When O vacancy in normal spinel Mg2TiO4 in Fd-3m is calculated with r2SCAN with HSE06 band edges, the emission width at 300 K (electron capture at charge +2) is 0.59 eV.

When the (001) scheelite-type hafnium germanate surface (terminated by 2 O, with HfGe beneath) is calculated with r²SCAN, the filled surface states above valence top is 0.17 eV, the empty surface states below conduction bottom is 0.27 eV and the tensile surface stress averaged over directions is 3.7 N/m.